{"compound": "cubic K3Sb", "space_group": "Fm-3m", "method": "r2SCAN+rVV10", "electrons per atom (filled shells, K 3p)": 6.0, "band centre from the valence band top (filled shells, K 3p) [eV]": -14.78, "electrons per atom (filled shells, Sb 5s)": 1.8, "band centre from the valence band top (filled shells, Sb 5s) [eV]": -7.20, "electrons per atom (filled shells, Sb 5p)": 4.8, "band centre from the valence band top (filled shells, Sb 5p) [eV]": -0.33}
{"compound": "Ba3NiSn4", "space_group": "Pmmn", "method": "DFT-r2SCAN", "permittivity at 633 nm (ε1)": 5.1, "permittivity at 633 nm (ε2)": 11}
{"compound": "Sr₈Sb₅Br", "space_group": "I-4", "system": "121Sb Mössbauer effect", "method": "r2SCAN+rVV10", "mean isomer shift against InSb [mm/s]": 1.48}
{"compound": "cubic perovskite rubidium cadmium fluoride", "method": "DFT-r2SCAN", "electron effective mass [electron masses]": 0.45}
{"compound": "ordered Hf₀.₅Zr₀.₅Co", "space_group": "P4/mmm", "method": "DFT-r2SCAN", "resistivity times mean free path along worst axis [×10⁻¹⁶ Ω m²]": 12.9, "spin polarisation of current [%]": 51}
{"compound": "TiTaMo", "space_group": "Cmcm", "method": "DFT-r2SCAN", "remark": "metallic, and in good metals electrons carry most of the heat", "bulk over shear modulus": 3.02, "longitudinal sound speed [km/s]": 4.95, "transverse sound speed [km/s]": 2.37, "mean sound speed [km/s]": 2.67, "Debye temperature [K]": 311, "minimum lattice thermal conductivity [W/(m K)]": 0.83}
{"compound": "Ca₂Au₃", "space_group": "P4/mbm", "method": "DFT-r2SCAN", "nearest neighbours (Au–Au) [Å]": 2.79, "nearest neighbours (Ca–Au) [Å]": 2.91}
{"compound": "Ca2NiPt3As4", "space_group": "P-4m2", "method": "DFT-r2SCAN", "permittivity at 633 nm (ε1)": -5.8, "permittivity at 633 nm (ε2)": 12}